Calculated properties

r2SCAN predicts that Rb3TlF6 (No. 139) has a magnetic moment of 0.00 μ_B/atom.

r2SCAN+U predicts that BaLaCrTiO6 (No. 216) has a formation energy per atom of -3.27 eV atom⁻¹.

PBEsol, harmonic predicts that HoLuS3 (No. 146) has a softest optical mode frequency at q = 0 in GGA-PBEsol (negative if unstable) of 69 cm-1, a PBEsol maximum zone-center phonon frequency without the nonanalytic term of 341 cm-1, a PBEsol-calculated frequency of the lowest-lying cell-doubling phonon (negative for an unstable mode) of 34 cm-1, a largest imaginary phonon frequency from PBEsol (shown as negative, 0 if none) of 0 cm-1, an ω_max (PBEsol phonons) of 347 cm-1 and an average phonon frequency (PBEsol) of 182 cm-1.

r2SCAN+U gives Y2CoTiO6 (No. 14) a highest magnetic moment on any atom of 2.52 Bohr magnetons, a magnetisation μ0M of 0.00 T and a min(E_non-FM) − EFM of -73 meV per magnetic atom.